Computed values

a-SiCN:H with 39 at.% H (modeled as Si36N22C28H54), reaction Si-CH3 + NH3 → Si-NH2 + CH4 of one molecule with one Si-CH3 bond, at one 1.87 Å bond picked for a low transition state, with the attacked Si bonded to 2 N and 2 C, and the leaving C to 3 H and 1 Si at angles of 109°, 110° and 114° to the bond, in the product
functional: r2SCAN+rVV10
remark: the glass is a bond-switching model
Si(attacked)–N(molecule) distance: 1.74 Å

methyl-terminated OSG (SiCOH) with Me/Si ≈ 0.67 (Si27C18O45H54 cell), reaction Si-CH3 + NH3 → Si-NH2 + CH4 of one molecule with one Si-CH3 bond, at one 1.83 Å bond picked for a low transition state, with the attacked Si bonded to 3 O and 1 C, and the leaving C to 3 H and 1 Si at angles of 110°, 110° and 112° to the bond, in the product
functional: r2SCAN+rVV10
remark: the glass is a bond-switching model
Si(attacked)–N(molecule) distance: 1.68 Å